formula	space group	case	functional	remark	result
marcasite-type OsP2	Pnnm	-	DFT-PBE	doubtful	ε_∞ (isotropic average) 18.19; directionally averaged long-wavelength refractive index 4.265
Zn4S2SeTe	Pmm2, no. 25	(010)-plane biaxial strain: -3%, cell clamped out of plane	DFT-PBEsol	doubtful	ε_∞ (isotropic average) 7.268; directionally averaged long-wavelength refractive index 2.696
Pb2GaNbO6	P4/mmm, no. 123	-	DFT-PBEsol	doubtful	ε_∞ (isotropic average) 7.263
tetragonal SrC2	I4/mmm	-	DFT-PBEsol	-	ε_∞ (isotropic average) 3.602
MgS2	P63/mmc, no. 194	-	revPBE+D4	doubtful	ε_∞ (isotropic average) 6.136; directionally averaged long-wavelength refractive index 2.477
beta-Ge3N4	-	-	DFT-r2SCAN	-	ε_∞ (isotropic average) 4.806
HgGa2S4	I-4, no. 82	fixed HgGa2Se4 cell	DFT-PBE	doubtful	ε_∞ (isotropic average) 6.712; directionally averaged long-wavelength refractive index 2.591
AlInN2	Cm	+1.5% biaxial strain in the (001) plane	r2SCAN+D3(BJ)	-	ε_∞ (isotropic average) 5.624; directionally averaged long-wavelength refractive index 2.371